Calculated properties

Task: estimate the transition-state theory on r²SCAN+rVV10 result for the etch step (*Si)2(*SiH)SiF + HF(g) + H2O(g) → (*Si)2SiF2 + *SiH2 + H2O(g) (HF breaking the Si-Si dimer bond, with H2O as the proton's relay) on H-terminated Si(100)-(2×1), one H per dimer atom (1.18 nm² cell) (remark: this method missed its lab check on barriers).
Answer: log10(k/s⁻¹) from the adsorbed state at 25 °C -4.7, log10(k/s⁻¹) from the adsorbed state at 250 °C 2.0 and log10(k/s⁻¹) from the adsorbed state at 600 °C 5.6

Q: What does transition-state theory on HSE06-D3(BJ)//r²SCAN+rVV10 give for the reaction O-Mg(C5H5)* + NH3 → O-Mg(NH2)* + CpH (co-reactant's ligand exchange; following O-H* + MgCp2 → O-Mg(C5H5)* + CpH; the grafted Mg is bonded to one O and one OH of the surface) on α-cristobalite SiO2(101) with 4.9 single silanols per nm² (1.63 nm² cell) (remark: r2SCAN+rVV10 missed its lab check on barriers)?
A: The log10(k/s⁻¹) from the adsorbed state at 400 °C is 3.1.